We ran r2SCAN on an arsenic substitutional on germanium (As_{Ge}) in strontium ruthenium germanide (SrRu2Ge2) in #139 (1 of 10 replaced) and found that its a is 4.308 angstrom, its cell parameter along the c axis is 10.39 angstrom, its mean dopant-site bond length (CN = 4) is 2.410 angstrom and its lattice volume change on a per-atom basis is -0.029 %.

We ran r2SCAN on a bismuth substitutional on germanium (Bi_{Ge}) in HgAg2GeSSe3 in #8 (1 of 4 replaced) and found that its a is 8.310 angstrom, its unit-cell parameter b is 8.359 angstrom, its cell parameter along the c axis is 7.333 angstrom, its mean dopant-site bond length (CN = 4) is 2.705 angstrom and its lattice volume change on a per-atom basis is 2.812 %.

When tantalum aluminum sulfide (Ta4AlS8) in #216 is calculated with r2SCAN+SOC, the D(E) averaged from about 0.4 eV below to about 0.4 eV above EF is 0.394 states/eV per atom.

When the (110) surface of Pd-Ag-Zn compound PdAgZn2 in #123 (4.0 Å thick film) is calculated with vdW-DF2, the theoretical energy gap is 0.0 eV.

We ran MACE-MPA-0 (machine-learned potential) on the (100) surface of BeHgZn3Te5 in Imm2 (8.5 Å film) and found that its surface energy per unit area is 0.2 J m⁻².

We ran TASK on the (10-10) surface of Na-Sr-Bi compound NaSrBi in #189 (21.6 Å thick film) and found that its E_vac − E_CBM is 1.0 eV.

When Au2Ni2Co2Mn2N in #69 is calculated with r2SCAN, the magnetization M is 1.3 μB/atom.

We ran r2SCAN on a tungsten substitutional on ruthenium (W_{Ru}) in B2 ruthenium aluminide in #221 (1 of 32 replaced) and found that its a is 2.989 angstrom and its lattice volume change on a per-atom basis is 0.616 %.